Calculated properties

crystal	space group	case	theory	total magnetic moment per atom [μ_B/atom]	measured
B₄LaNi₃O₁₂	R32, rhombohedral	-	DFT-PBEsol	0.1	-
hexagonal perovskite Cl₃NiRb	-	+2% strain along [0001], no Poisson relaxation	DFT-PBE	0.4	-
Bi₂MnTe₄	-	two-dimensional (2D) nanosheet, +6% in-plane biaxial strain	rSCAN	0.7	-
CoMnO₂	R3̄m, rhombohedral	-	RPBE	0.5	-
fcc Co	-	-	revPBE	1.7	saturation moment per atom = 1.7 μB (fcc, bulk phase value)
AsMnRu	P6̄2m, hexagonal	-	DFT-PBE	1.3	saturation moment per atom = 1.3 μB (Fe2P type)
Co₂FePd	I4/mmm, tetragonal	biaxially strained by -2.4% in the (001) plane	DFT-r2SCAN	1.8	-
Ag₃BaO₁₂V₄	Im3̄, cubic	-	DFT-r2SCAN	0.1	-
As₂MnPb	R3m, rhombohedral	pressure: 4 GPa	DFT-PBEsol	0.9	-
BCFeSc	P4mm, tetragonal	-	DFT-PBEsol	0.4	-
Ga₃In₂Sb₆Ti	Pmm2, orthorhombic	-	DFT-PBE	0.1	-
Ni₂Pd	Immm, orthorhombic	(010)-layered antiferromagnetic order	DFT-PBE	0.0	-
Mn2As	P4/nmm	-	DFT (LDA)	1.6	-
Co2NiCu	I4/mmm	-	AM05	0.9	-
BrCrS	-	two-dimensional (2D) nanosheet, uniaxial strain ε_yy = -1.2%, y in-plane and ⊥ shortest lattice vector	MS2	1.0	-
LiMnO₄Sb	P4₃22, tetragonal	-	DFT-r2SCAN	0.0	-
ordered MnSb₀.₇₅As₀.₂₅	P6̄m2, hexagonal	-	DFT-PBE	1.6	-
Cu₂FeS₄Sn	Fmm2, orthorhombic	+1.5% strain along [100], no Poisson relaxation	PBE0	0.0	-
F₅OSnV	C2/m, monoclinic	-	PBE+U	0.1	-
Co₃Ni₅Ru₂	P6̄m2, hexagonal	at the lattice parameters of Ru₂Co₃Cu₅	DFT-PBE	0.7	-
layered LiNiO₂	R3̄m, rhombohedral	biaxially strained by +0.75% in the (0001) plane	DFT-PBE	0.2	-
Hf₃S₈V	P3̄m1, trigonal	-	MS2	0.1	-
Co6TiSiGe5	P6mm	+1.5% uniaxial strain along [0001]	DFT-PBE	0.0	-
BaBi₂Cr₂O	P4/mmm, tetragonal	-	LAK	1.0	-